Calculated properties

Q: What does r2SCAN ΔSCF give for As on Si's site next to interstitial F in 4H-SiC (space group P63mc) (4H polytype, charge 0, on the Si site with 4 C at 1.88 to 1.89 Å, atom: F with 3 Si at 1.87 to 1.90 Å and 6 C at 2.26 to 2.31 Å, part of the defect) (remark: such values missed their lab check, which had only other elements)?
A: The F 1s BE shift referenced to the fluorine-on-carbon defect with charge +1 is -2.38 eV, the initial-state component of the F 1s XPS chemical shift, referenced to fluorine substituting for carbon in the +1 charge state is -2.47 eV and the final-state contribution to the F 1s core-level shift relative to F on the C site in charge state +1 is 0.09 eV.

Q: What does RPBE give for diffusion of the pair of substitutional Sb and a vacancy on Si sites along the (103)[010] symmetric tilt grain boundary in C11b MoSi2 (remark: not checked against measurements)?
A: The migration barrier along [010] is 1.55 eV, the migration barrier along [3̄01] is 2.35 eV, the migration barrier along the easiest direction, referenced to bulk is 0.66 eV and the migration barrier in the easiest direction minus the bulk's, plus the segregation energy is -0.56 eV.

Task: estimate the r2SCAN with semicore states result for a Ga atom (bonded to 4 O at 1.81 to 1.86 Å) in amorphous indium gallium oxide with an atomic In:Ga ratio of 2:1 (no defects, quench #5) (remark: such values missed their lab check; a learned potential made the glass).
Answer: NQCC C_Q for Ga-71 20.0 MHz

Task: estimate the PBEsol ΔSCF on r2SCAN+rVV10 geometries result for a Hf atom (bonded to 4 O, and to 3 N of the surface) of intact adsorbed Hf(OMe)4 on NH-terminated TiN(111) (1 ML of NH on the sites of the next N layer) (at a coverage of 1.08/nm²) (remark: its lab check passed, but had no case like this; an idealized termination; its calibration, in a metal, may not carry over; less sure for a transition metal in a compound).
Answer: Hf 4f7/2 core-level binding energy (CLBE, Fermi-level reference, aligned to one measured peak) 15.54 eV

Task: estimate the ωB97M-V//r2SCAN+rVV10 result for the ligand transfer O* + POCl3 → O-POCl2* + Cl*, which hands Cl to a top Zn atom (originally bonded to 3 O) on unmodified (101̄0) surface of B4-type (wurtzite) ZnO (surface unit cell of 1.34 nm²) (remark: not checked against measurements).
Answer: E_ads before reaction (negative = bound) -1.13 eV and reaction energy from the separated reactants to the product -3.72 eV

Task: estimate the RPBE//r2SCAN+rVV10 result for bare ZrO₂(001) (monoclinic, rearranged, 5.6 HCl adsorbed per nm²) (surface unit cell of 1.07 nm²) (remark: a rebuilt layer, which a real surface needn't reach).
Answer: E_vac(modified) − E_vac(unmodified), each relative to the potential deep in the slab 0.28 eV

Task: estimate the r2SCAN on HSE06 geometries result for the C_O-Y_Hf complex in ordered Hf₀.₅Zr₀.₅O₂ (space group Pc) (polar orthorhombic phase, Hf and Zr in alternate (001) planes, charge 0, spin 1/2, on the O site with 2 Hf and 2 Zr at a mean 2.19 Å, about C1 symmetry, nucleus: O with 1 C at 1.43 Å, 2 Zr at 2.17 to 2.22 Å and 2 Hf at 2.58 to 2.73 Å, 1.43 Å from the atom with the most spin) (remark: this charge is never the stable one).
Answer: quadrupolar coupling constant χ of oxygen-17 -7.64 MHz and Voronoi spin population of the atom 0.105 electrons

Task: estimate the HSE06 result for Pt on Sn's site in Zn2SnO4 (space group P4122).
Answer: nearest-neighbor Pt-O distance (charge state +1) 1.94 Å, magnitude of the Pt displacement from its lattice site for defect charge +1 0.05 Å, nearest-neighbor Pt-O distance (charge state 0) 2.00 Å and magnitude of the Pt displacement from its lattice site for defect charge 0 0.07 Å

Task: estimate the HSE06 ΔSCF result for a Si atom (bonded to 3 Si at 2.34 to 2.39 Å; 0.0 Å from the defect's centre; 0.8 Å into the Si from the interface) at a Si dangling bond (backed by three Si, a centre of the Pb family) (charge -1; 0.8 Å into the Si from the interface) in a stack of SiO₂/Si(001) interface (remark: atoms' shifts narrowly missed their lab check; one small model of the interface; the frozen core made Si's shifts 12% too large in test molecules).
Answer: ΔBE(Si 2p) vs. the interior mean of defect-free Si -1.28 eV

Task: estimate the PBEsol on r2SCAN geometries result for Be migration by the vacancy mechanism in TaC (space group Fm-3m) (on C's site, paired with a vacancy of C) (remark: the same calculation in r2SCAN missed its lab check).
Answer: activation energy of diffusion at a fixed vacancy concentration 2.69 eV

Task: estimate the rev-vdW-DF2 result for Ru(EtCp)2 adsorbed on Al-terminated RuAl(100) precovered with 6.2 CH3 per nm² (1.61 nm² surface supercell) (remark: this method missed its lab check on clean surfaces; it binds differently on the clean surface).
Answer: change in adsorption energy relative to the clean surface (positive = weaker binding) -0.03 eV

Q: What does r2SCAN+rVV10 give for MgCp2 adsorbed on bare rutile TiO2(110) (coverage 0.87 per nm², reacted: split into MgC5H5 (on O) and C5H5 (on Ti), 5 Mg-C bonds opened) (remark: not checked against measurements; depends on the slab's thickness; other products may be lower)?
A: The ΔE_ads, reactive, from the gas phase (exothermic < 0) is -1.95 eV.

Task: estimate the r2SCAN result for one additional S atom incorporated in an amorphous Ti₃₅Si₂₂N₄₃ matrix (single supercell, lowest-energy position, d(Ti) = 2.43, 2.55, 2.58, 2.61 Å) (remark: a learned potential made the glass).
Answer: ω_min of the three S vibrational modes in the frozen-host approximation 206 cm-1, S vibrational frequency (host atoms fixed, middle of three modes) 254 cm-1 and frequency of the highest of three localized S vibrations with the host held fixed 286 cm-1

Q: What does rev-vdW-DF2 give for CO on p(2×2)-O/Pt(111), 0.25 ML O in fcc hollows (associative (non-dissociative) adsorption at 0.94 nm⁻²) (remark: not checked against measurements; at best metastable, as a reacted form is lower in r2SCAN+rVV10; a bond of the surface opens)?
A: The adsorption energy E_ads (negative = exothermic) is -1.72 eV.

Task: estimate the harmonic transition-state theory on r2SCAN+rVV10//rev-vdW-DF2 result for the reaction Al(iPr-amd)I* → Al(iPr-amd)* + I* on Al/Cu-terminated θ-CuAl2(101) (iPr-amd: N,N'-diisopropylacetamidinate) (remark: the same calculation in rev-vdW-DF2 missed its lab check on barriers).
Answer: log10 of the rate constant of the forward reaction in s⁻¹ at 200 °C 12.6, log10 of the rate constant of the forward reaction in s⁻¹ at 300 °C 12.9, log10 of the rate constant of the forward reaction in s⁻¹ at 400 °C 13.1 and log10 k_b (s⁻¹ per site, unit coverages) at 300 °C 13.1

Task: estimate the rev-vdW-DF2 result for the reaction CH₃CH₂OH* → CH₃CH₂O* + H* on Rh(111) precovered with 1.3 hfac per nm² (1.57 nm² cell, hfac: hexafluoroacetylacetonate) (remark: this method missed its lab check on clean surfaces' barriers).
Answer: activation barrier relative to the adsorbed reactant 1.13 eV and reverse E_a relative to isolated adsorbed products 1.11 eV